According to DFT (r2SCAN), the (100) Mn₂CoAl₃ surface in P4/mmm (top layer half a plane of Mn₂Co, then 3 Al) has a work function of 4.13 eV.
According to DFT (r2SCAN), a dilute Si solute in Mo3Al8 in C2/m (remark: it replaces Al) has a heat of solution at saturation of 0.27 eV and a change of volume of -2.8 Å³ per solute atom.
At the r2SCAN+rVV10 level, the (110) PBr₇ surface in Pnma (top layer half a plane of Br, then half a plane of Br, Br, Br, half a plane of Br, half a plane of Br and P) shows a surface energy of 0.17 J/m².
According to DD-RSH-CAM, a S antisite on the Zn site (S_{Zn}) in Hg₃ZnS₄ in P-43m has a transition level above valence band (+4/+2) of 0.26 eV, a transition level below conduction band (+4/+2) of 1.02 eV, a transition level above valence band (+2/+1) of 0.45 eV, a transition level below conduction band (+2/+1) of 0.83 eV, a transition level above valence band (+1/0) of 0.81 eV and a transition level below conduction band (+1/0) of 0.47 eV.
At the r2SCAN+rVV10 with HSE06 band edges level, F on the S site (F_{S}) in Ag₂CdSnSeS₃ in Cm (2a site, fractional coordinates 0.86, 0, 0.72, growth limit where the defect forms most readily) shows a formation energy with Fermi level in mid gap of 1.04 eV.
According to hybrid DFT (HSE06), the (001) surface of SiO2 in P-1 (ending in O over Si, from the bulk band edges) has an electron affinity of 3.88 eV. In experiments on SiO2 (phase not stated), the electron affinity is 0.9 eV.
According to r2SCAN with HSE06 band edges, C on the O site (C_{O}) in Sr₃WO₆ in R-3 (18f position, fractional coordinates 0.03, 0.18, 0.41, synthesis conditions most favouring the defect) (remark: further charges may be stable) has a formation energy with Fermi level at valence band top (charge -2) of 10.71 eV.
According to hybrid DFT (HSE06), the (0001) Ba₃Al₃P₅ surface in R-3c (top layer 3 Ba, then 3 P, from the bulk band edges) has an ionization potential of 3.30 eV.